Task: estimate the PBEsol result for an Au dopant on a Hg site in cubic magnesium mercury indium sulfide MgHgIn4S8 in No. 216 (1 in every 4 substituted).
Answer: net spin magnetization integrated over the cell 0.993 Bohr magnetons and maximum site-projected spin moment 0.160 Bohr magnetons

Task: estimate the PBEsol result for a neutral In vacancy in Sc3In2N5 in C2/m (30-atom cell) (remark: doubtful: the moment doesn't fit the electron count, so bands are partly filled on this k-mesh).
Answer: net spin magnetization integrated over the cell 1.702 Bohr magnetons and maximum site-projected spin moment 0.149 Bohr magnetons

Q: What does PBE+D3(BJ) give for the neutral In vacancy (next to 1 Ga and 3 Se) in monoclinic In4Ga4S3Se5 in No. 6 (cell size N_atoms = 32) (remark: doubtful: the moment doesn't fit the electron count, so bands are partly filled on this k-mesh)?
A: The net spin magnetization integrated over the cell is 0.630 Bohr magnetons and the maximum site-projected spin moment is 0.106 Bohr magnetons.

Task: estimate the r2SCAN+D3(BJ) result for a Sn dopant on a Sb site in paraelectric SbSI (1 in every 8 substituted).
Answer: net spin magnetization integrated over the cell 0.999 Bohr magnetons and maximum site-projected spin moment 0.228 Bohr magnetons